First-principles data

Within TPSS, BN (F-43m) (+2.4% uniaxial strain along [110]) is found to have an electron effective mass of 0.38 m₀.

Within PBEsol, AlBNP (P3m1) (-1.5% uniaxial strain along [1-100], other dimensions held) is found to have a total energy per atom referenced to zero strain of 3.066 meV per atom and a σ (uniaxial, tension positive) of -5.696 GPa.

Within HSE06@PBE, AlB2N2P (No. 119) ((001) in-plane biaxial strain of -1.2%) is found to have a calculated energy band gap of 1.87 eV.

ordered Ga0.5Al0.5N (No. 160) (-1% [1-100] uniaxial strain) was studied in HSE06@PBE, where its calculated energy band gap equals 3.99 eV.